1. Zr-site-substituted SrZrO3 in the perovskite structure (2 Hf per 8 f.u.), P21/m, one SQS, σij = 0: r2SCAN+rVV10 (remark: not checked against measurements) effective coordination number of Hf 6, largest displacement of Hf from its ideal site 0.00 Å, mean bond length of Zr 2.096 Å, shortest bond of Zr 2.091 Å, effective coordination number of Zr 6, largest displacement of Zr from its ideal site 0.00 Å
2. dissociation step *Ru(CO)4 → *Ru(CO)3 + *CO on the (110) facet of RuAl terminated by both Al and Ru: harmonic transition-state theory on RPBE//rev-vdW-DF2 (remark: the barrier may be far too high, as the path may not begin at the reactant's lowest pose; it probably has a faster way to split; the saddle is mainly another motion than the bond's breaking; further bonds break past the saddle) log10 of the backward rate constant in s⁻¹ (300 °C, per site at unit coverages) 10.8, log10 of the reaction probability per collision from the gas (300 °C) 0.0
3. a-SiOCN (11 at.% H, Si40O40N18C10H14 supercell), reaction Si-O + H2S → Si-SH + H-O of one molecule with one Si-O bond, mean of representative bonds, n = 3: r2SCAN+rVV10 (remark: this method missed its lab check on reaction energies; the glass is a bond-switching model; at some sites the attacked bond doesn't fully break) reaction energy (from the free gas and the empty glass, negative if favourable) 2.05 eV
4. reaction Hf(CH3)2(Cp)* → Hf(CH3)2* + (Cp)* on Hf/N-terminated HfN(100): harmonic transition-state theory on rev-vdW-DF2 (remark: this method missed its lab check on barriers; a much lower path may exist; no saddle, and the path may rise further) log10 of the forward rate constant in s⁻¹ (200 °C) -7.9, log10 of the forward rate constant in s⁻¹ (300 °C) -4.2, log10 of the forward rate constant in s⁻¹ (400 °C) -1.5, log10 of the backward rate constant in s⁻¹ (300 °C, per site at unit coverages) -0.6